Computed values

wurtzite ZnO in P63mc, Cu on Zn's site next to N on O's site, charge +2, spin 1, about Cs symmetry, nucleus: Zn with 3 O at 1.95 Å and 1 N at 2.13 Å, 2.13 Å from the atom with the most spin / r2SCAN on HSE06 geometries (remark: the isotropic part lacks core polarization) / isotropic ⁶⁷Zn hyperfine coupling a: 8.02 MHz / axial ⁶⁷Zn hyperfine coupling b (A∥ = a + 2b): 1.52 MHz
IGZO in P2/m, indium vacancy, Ga and Zn ordered in rows, charge 0, spin 1/2, on the In site with 6 O at a mean 2.19 Å, about C1 symmetry, nucleus: Zn with 5 O at 1.92 to 2.22 Å, 2.99 Å from the atom with the most spin / PBEsol on HSE06 geometries (remark: the state is in doubt; the isotropic part lacks core polarization) / isotropic ⁶⁷Zn hyperfine coupling a: -5.51 MHz / axial ⁶⁷Zn hyperfine coupling b (A∥ = a + 2b): 0.73 MHz
alpha-quartz silica in P3221, zinc replacing silicon, charge -1, spin 1/2, about C2 symmetry, nucleus: Zn with 4 O at 1.84 to 1.86 Å, part of the defect, 1.84 Å from the atom with the most spin / hybrid DFT (HSE06) (remark: the isotropic part lacks core polarization) / isotropic ⁶⁷Zn hyperfine coupling a: -64.4 MHz / axial ⁶⁷Zn hyperfine coupling b (A∥ = a + 2b): -17.7 MHz
diamond cubic Si in Fd-3m, Zn on Si's site next to interstitial F, charge +1, spin 1, about Cs symmetry, nucleus: Zn with 1 F at 2.09 Å and 3 Si at 2.42 to 2.44 Å, part of the defect, 2.44 Å from the atom with the most spin / hybrid DFT (HSE06) (remark: the ground state is unsure; not fully relaxed; sensitive to the k-mesh; the isotropic part lacks core polarization) / isotropic ⁶⁷Zn hyperfine coupling a: -39.2 MHz / axial ⁶⁷Zn hyperfine coupling b (A∥ = a + 2b): -6.30 MHz